Calculated properties

According to DFT (PBE), ordered Ga0.5Al0.5N [P3m1, no. 156] (+4.5% biaxial strain in the (0001) plane, other dimensions held) has a mean electron effective mass of 0.21 m_e.
At the r2SCAN meta-GGA level, B3PAsSb [P3m1, no. 156] shows a mean electron effective mass of 0.32 m_e.
According to DFT (PBE), Mg2Zn2S3Se [Amm2] (+1% biaxial strain in the (100) plane) has a mean electron effective mass of 0.19 m_e.
According to LAK, Pb3HfZr2O9 [P3m1] has a mean electron effective mass of 0.38 m_e.
According to PBE+D3(BJ), ordered GaTe0.25Se0.75 [P3m1, no. 156] (+1.5% uniaxial strain along [1-100], other dimensions held) has a mean electron effective mass of 0.08 m_e.
According to DFT (PBEsol), In2VPO8 [Amm2] (+1.2% biaxial strain in the (001) plane) has a mean electron effective mass of 0.53 m_e.
According to PBE+D3(BJ), cinnabar-type HgSe [P3221] (on the lattice of HgS) has a mean electron effective mass of 1.59 m_e. In experiments on unstrained HgSe (zinc blende, F-43m), the electron mass is 0.03 m_e.
According to DFT (PBEsol), ordered Mg0.2Cd0.8Se0.6Te0.4 [R3m, no. 160] (remark: doubtful: the gap is so narrow that the bands may be inverted) has a mean electron effective mass of 0.06 m_e.
At the r2SCAN meta-GGA level, ordered Cd0.25Zn0.75S [P3m1, no. 156] (+1.2% uniaxial strain along [1-100]) shows a mean electron effective mass of 0.19 m_e.
According to vdW-DF-cx, SrAl2Se4 [Cccm, no. 66] (on the lattice of SrGa2Se4) has a mean electron effective mass of 0.21 m_e.
At the DFT (PBEsol) level, ordered In0.5Al1.5O3 [Cm, no. 8] (+0.8% biaxial strain in the (001) plane) shows a mean electron effective mass of 0.32 m_e.
At the DFT-LDA level, α-Ga4GeO8 [C2/m] (+2.25% shear strain between [010] and [001]) shows a mean electron effective mass of 0.26 m_e.
According to GFN1-xTB (tight binding), β-CuCl (+1.6% uniaxial strain along [1-100]) has a mean electron effective mass of 0.41 m_e. Experiment gives unstrained CuCl (cubic (Td), F-43m) an electron mass of 0.4 m_e (single crystal).
At the DFT (PBE) level, Pb2ScNbO6 [P4/mmm, no. 123] (remark: doubtful) shows a mean electron effective mass of 0.44 m_e.
According to DFT (PBEsol), CsAlSiO4 [Pnc2, no. 30] has a mean electron effective mass of 0.44 m_e.
According to r2SCAN meta-GGA, ordered Ge0.5Si0.5O2 [F-43m, no. 216] has a mean electron effective mass of 0.50 m_e.
At the DFT (PBEsol) level, cubic SrF2 [Fm-3m, no. 225] (-1.6% biaxial strain in the (110) plane) shows a mean electron effective mass of 0.51 m_e.
At the DFT-LDA level, ordered GeS0.125Se0.375Te0.5 [Pm, no. 6] (+2.4% uniaxial strain along [010]) shows a mean electron effective mass of 0.35 m_e.
According to DFT (PBEsol), a sheet of WTe2 (-1.5% uniaxial strain along a shortest lattice vector) (remark: doubtful) has a mean electron effective mass of 0.45 m_e.
At the DFT (PBE) level, Ba2InNbO6 [P4/mmm, no. 123] (-0.5% biaxial strain in the (001) plane) (remark: doubtful: the gap is so narrow that the bands may be inverted) shows a mean electron effective mass of 0.46 m_e.
According to DFT (PBEsol), LuYAl2O6 [P4/mmm, no. 123] (at 8 GPa) has a mean electron effective mass of 0.43 m_e.
According to DFT (PBEsol), Cs2SiSe3 [C2/m, no. 12] (+3.6% shear strain between [001] and [010]) has a mean electron effective mass of 1.21 m_e.
According to optB88-vdW, Si [C2/m, no. 12] (+2.4% uniaxial strain along [100]) (remark: doubtful) has a mean electron effective mass of 0.30 m_e. When unstrained Si (phase not stated) is measured, the electron mass is 0.19 m_e (light electrons (smaller of two masses)).
According to r2SCAN meta-GGA, TiSiO4 [F-43m, no. 216] (at 5 GPa) has a mean electron effective mass of 3.50 m_e.
According to DFT (PBEsol), BaPbTi2O6 [Amm2] has a mean electron effective mass of 0.75 m_e.
According to r2SCAN meta-GGA, ordered Sn0.5Si0.5O2 [P21, no. 4] has a mean electron effective mass of 0.58 m_e.
According to PBE+D3(BJ), RbLiF2 [C2/c] (+0.8% uniaxial strain along [100]) has a mean electron effective mass of 0.54 m_e.
According to optB88-vdW, Mg4ZrN4 [P-43m, no. 215] (+1.5% biaxial strain in the (001) plane, other dimensions held) has a mean electron effective mass of 0.35 m_e.
According to DFT-LDA, CdMnSe2 [Pm, no. 6] (+3% biaxial strain in the (100) plane) has a mean electron effective mass of 0.13 m_e.
According to r2SCAN meta-GGA, Ti2GeO6 [C2, no. 5] (remark: doubtful) has a mean electron effective mass of 1.92 m_e.
According to DFT-LDA, ordered MgGa0.5Al1.5O4 [C2/m, no. 12] (-2.4% biaxial strain in the (100) plane) has a mean electron effective mass of 0.34 m_e.
According to GFN1-xTB (tight binding), ordered MoS1.5Se0.5 [P-3m1, no. 164] (+1.5% shear strain between [1-100] and [11-20]) has a mean electron effective mass of 0.90 m_e.